DFT results

According to r2SCAN+D3(BJ), BeCl2 (Fm-3m) has a calculated band gap of 2.52 eV. At the HSE06 hybrid DFT level, Y2O3 (P-3m1) (with the lattice vectors of La2O3) shows a calculated band gap of 5.01 eV. Experimentally, unstrained Y2O3 (cubic, Ia-3) has a band gap of 5.6 eV. At the GW (G₀W₀@PBE) level, CdS (F-43m) (on the lattice of CdSe) shows a calculated band gap of 1.48 eV. Experiment gives unstrained CdS (zincblende, F-43m) a band gap of 2.53 eV. According to r2SCAN meta-GGA, Lu4CoSn8 (Pmm2) (-0.5% biaxial strain in the (001) plane) has a calculated band gap of 0.00 eV. According to GFN1-xTB (tight binding), FeB3N4 (P-6m2) (pressure: 1 GPa) has a calculated band gap of 0.00 eV. At the GGA-PBEsol level, ordered Sr0.5Ca0.5Mg2 (P6_3mc) ((0001) in-plane biaxial strain of -4.5%, no out-of-plane cell relaxation) shows a calculated band gap of 0.00 eV. At the r2SCAN meta-GGA level, KLiMn3Se6 (C2) (at 12 GPa) shows a calculated band gap of 0.00 eV. According to HSE06@PBE, anti-Ruddlesden-Popper Sr4Sb2O (I4/mmm) (on the lattice of Sr4Bi2O) has a calculated band gap of 1.72 eV.